Computed values

Crystal & Space group & Case & Theory & Remark & Electron work function [eV] \\
\hline
PdFe3 (110) & Fm-3m & 4.1-Å-thick slab & DFT (PBE) & - & 4.41 \\
Ca2CuO2Br2 & - & ultrathin sheet & DFT (r2SCAN) & - & 5.53 \\
YNbPd & I4mm & (110) surface, 11.4 Å film & DFT-LDA & - & 3.79 \\
WSn2 (0001) & P6222 & 15.0-Å-thick slab & hybrid DFT (HSE06) & - & 4.20 \\
Ni3Sn4 (001) & C2/m & 10.0-Å-thick slab & DFT (PBEsol) & - & 4.37 \\
Nb3Au2 & - & film with its surfaces parallel to the (001) planes, ~8 Å thick, outermost Au replaced by Hg & DFT (PBE) & - & 4.50 \\
CrNbC2 & - & film with its surfaces parallel to the (11-20) planes, approximately 7 Å thick, indexed in the ordered unit cell, with Al on the outermost Cr sites & DFT (PBE) & doubtful & 3.87 \\
Al2CTe & R3m & (11-20) surface, 16.3 Å film & DFT (PBEsol) & - & 4.48 \\